{"formula": "tetragonal Ga4SnSb2Te", "sg": "I-42m, no. 121", "xc": "r²SCAN+rVV10", "hole mass (in the ab plane) [m_e]": 0.31, "hole mass (along c) [m_e]": 0.32}
{"formula": "tetragonal La2Zn2SbAsO2", "sg": "P4mm, no. 99", "xc": "r²SCAN", "hole mass (in the ab plane) [m_e]": 0.26, "hole mass (along c) [m_e]": 2.1}
{"formula": "trigonal Fr2PaF6", "sg": "P-3m1, no. 164", "xc": "r²SCAN", "hole mass (along c) [m_e]": 20}
{"formula": "monoclinic Pb2As2O7 (lead pyroarsenate)", "sg": "C2/m, no. 12", "xc": "r²SCAN", "hole mass (along b) [m_e]": 0.60, "hole mass (at 11° from the normal to the bc plane) [m_e]": 1.0, "hole mass (at 11° from c) [m_e]": 2.5}
{"formula": "monoclinic K2SrThS4", "sg": "P2/m, no. 10", "xc": "r²SCAN+rVV10", "hole mass (at 12° from the normal to the bc plane) [m_e]": 1.1, "hole mass (along b) [m_e]": 1.1, "hole mass (at 12° from c) [m_e]": 3.9}
{"formula": "triclinic Li2PbMoCl8", "sg": "P-1, no. 2", "xc": "r²SCAN+U+rVV10", "hole mass (along c) [m_e]": 0.86, "hole mass (at 18° from the normal to the bc plane) [m_e]": 4.6, "hole mass (at 26° from [110]) [m_e]": 6.8}
{"formula": "monoclinic C14H18Cl2N2Pt", "sg": "P21/c, no. 14", "xc": "r²SCAN+rVV10", "hole mass (along b) [m_e]": 2.0}
{"formula": "monoclinic GaAsO4·H2O", "sg": "C2/c, no. 15", "xc": "r²SCAN", "hole mass (at 13° from [10−1]) [m_e]": 2.0, "hole mass (along b) [m_e]": 2.6, "hole mass (at 8° from [101]) [m_e]": 2.9}
{"formula": "rhombohedral AgZnF6", "sg": "R-3, no. 148", "xc": "r²SCAN", "hole mass (in the ab plane) [m_e]": 3.6, "hole mass (along c) [m_e]": 3.1}
{"formula": "monoclinic Ca3UN4", "sg": "P2/c, no. 13", "xc": "r²SCAN", "hole mass (along b) [m_e]": 5.5, "hole mass (at 8° from the normal to the ab plane) [m_e]": 7.5, "hole mass (at 8° from a) [m_e]": 18}
{"formula": "triclinic Bi25FeO39", "sg": "P1, no. 1", "xc": "r²SCAN+U", "hole mass (at 4° from b) [m_e]": 2.4, "hole mass (at 9° from the normal to the bc plane) [m_e]": 3.8, "hole mass (at 10° from the normal to the ab plane) [m_e]": 6.0}
{"formula": "trigonal Gd2GeAt2", "sg": "P-3m1, no. 164", "xc": "r²SCAN+rVV10", "hole mass (in the ab plane) [m_e]": 0.64, "hole mass (along c) [m_e]": 6.6}
{"formula": "tetragonal Li4OCl2", "sg": "I4/mmm, no. 139", "xc": "r²SCAN", "hole mass (in the ab plane) [m_e]": 3.2, "hole mass (along c) [m_e]": 5.8}
{"formula": "OsCl4", "sg": "Cmmm", "xc": "r²SCAN+rVV10", "hole mass (along c) [m_e]": 0.66, "hole mass (along a) [m_e]": 6.8}
{"formula": "orthorhombic BaCuScSeS2", "sg": "Cmcm, no. 63", "xc": "r²SCAN", "hole mass (along a) [m_e]": 0.38, "hole mass (along c) [m_e]": 0.97, "hole mass (along b) [m_e]": 3.1}
{"formula": "tetragonal Na5CoO2Te", "sg": "P4/mmm, no. 123", "xc": "r²SCAN", "hole mass (in the ab plane) [m_e]": 24}
{"formula": "monoclinic Rb2K3AtO6", "sg": "C2/m, no. 12", "xc": "r²SCAN", "hole mass (at 12° from [10−1]) [m_e]": 5.3, "hole mass (at 12° from [101]) [m_e]": 16, "hole mass (along b) [m_e]": 47}
{"formula": "tetragonal Ba2LaCr2TaO8", "sg": "P4/mmm, no. 123", "xc": "r²SCAN+U", "hole mass (in the ab plane) [m_e]": 7.7, "hole mass (along c) [m_e]": 0.78}
{"formula": "monoclinic Rb2HoYS4", "sg": "P2/m, no. 10", "xc": "r²SCAN+rVV10", "hole mass (along b) [m_e]": 0.63, "hole mass (along a) [m_e]": 0.63, "hole mass (normal to the ab plane) [m_e]": 4.4}
{"formula": "monoclinic C7H10N2O5", "sg": "P21, no. 4", "xc": "r²SCAN+rVV10", "hole mass (along a) [m_e]": 3.0, "hole mass (along b) [m_e]": 3.9}
{"formula": "CsPb2PdBr8", "sg": "P-1", "xc": "r²SCAN+rVV10", "hole mass (at 9° from [01−1]) [m_e]": 5.8, "hole mass (at 18° from [011]) [m_e]": 7.7, "hole mass (at 13° from the normal to the bc plane) [m_e]": 13}
{"formula": "orthorhombic Na(H2)(SH)", "sg": "Pmc21, no. 26", "xc": "r²SCAN+rVV10", "hole mass (along c) [m_e]": 0.96, "hole mass (along a) [m_e]": 1.1}
{"formula": "triclinic FeGa2SeS3", "sg": "P1, no. 1", "xc": "r²SCAN", "hole mass (at 3° from a) [m_e]": 2.0, "hole mass (at 22° from [1−11]) [m_e]": 25, "hole mass (at 13° from the normal to the ac plane) [m_e]": 47}
{"formula": "monoclinic FeSeS", "sg": "P21/c, no. 14", "xc": "r²SCAN", "hole mass (along [10−1]) [m_e]": 0.72, "hole mass (along b) [m_e]": 1.8, "hole mass (along [101]) [m_e]": 2.3}